Simulation summary

We ran DD-r2SCANH+SOC on BaRbBO3 (space group #12) and found that its computed bandgap energy is 6.60 eV.

We ran HSE on AuPt2Mg3 (space group #123) ((110)-plane biaxial strain: -1.5%) and found that its computed bandgap energy is 0.00 eV.

We ran HSE on Zn8S6SeTe (space group #160) and found that its computed bandgap energy is 1.11 eV.

We ran HSE on Sn4HfSe9Te (space group #156) (constrained to the HfPt4Se9Te lattice) and found that its computed bandgap energy is 0.00 eV.

We ran GGA-PBEsol on AlCoPtZr (space group #216) (remark: not the ground state) and found that its computed bandgap energy is 0.00 eV.

When TiSi3C4 (space group #38) ((001)-plane biaxial strain: -1%) is calculated with GFN1-xTB (tight binding), the computed bandgap energy is 0.93 eV.

When V2CdZnCu2O8 (space group #12) is calculated with HSE, the computed bandgap energy is 2.34 eV.

We ran HSE on Rb4H4TeS3 (space group #8) and found that its computed bandgap energy is 2.17 eV.

When NaBiSTe (space group R3m) is calculated with DD-RSH-CAM, the computed bandgap energy is 2.03 eV.

We ran HSE on Ag4Rh (space group #87) and found that its computed bandgap energy is 0.00 eV.

When Cs2MoF5 (space group P4/mmm) is calculated with HSE (remark: not the ground state), the computed bandgap energy is 3.35 eV.

When Ca4N2ClI (space group #166) ((11-20)-plane biaxial strain: -2.4%) is calculated with DD-RSH-CAM+SOC, the computed bandgap energy is 3.76 eV.

When MoW5 (space group #164) (constrained to the Ta5Mo lattice) is calculated with PBEsol+DMFT, the computed bandgap energy is 0.00 eV.

We ran HSE on Zn3RhSc2 (space group #166) and found that its computed bandgap energy is 0.00 eV.

When Ga4InPAs4 (space group #160) ((0001)-plane biaxial strain: +1.5%) is calculated with DD-RSH-CAM, the computed bandgap energy is 0.79 eV.

When Cd2MgSeSTe (space group #8) ((001) in-plane biaxial strain of +3%, no out-of-plane cell relaxation) is calculated with r²SCAN, the computed bandgap energy is 1.42 eV.

Experimentally, Bi2O3 (α, monoclinic, P21/c) has a band gap of 2.8 eV. We ran WC on Bi2O3 (space group #167) and found that its computed bandgap energy is 2.14 eV.

We ran MGGAC on SbNO (space group #24) and found that its computed bandgap energy is 1.91 eV.

We ran rMS-RPBEl on GaCaBa (space group #107) and found that its computed bandgap energy is 0.00 eV.

We ran HSE on Mg2CaSb2 (space group #164) (+1% [11-20] uniaxial strain) and found that its computed bandgap energy is 1.24 eV.

When Cu2RhMo (space group #123) (constrained to the TiRhCu2 lattice) is calculated with HSE, the computed bandgap energy is 0.00 eV.

We ran PBEsol0 on GeSi3O8 (space group #65) and found that its computed bandgap energy is 6.88 eV.

We ran HSE on In2Ca2SrAs4 (space group #12) and found that its computed bandgap energy is 0.99 eV.

When Ge4C (space group R3m) (+2% biaxial strain in the (0001) plane) is calculated with DFT-LDA, the computed bandgap energy is 0.00 eV.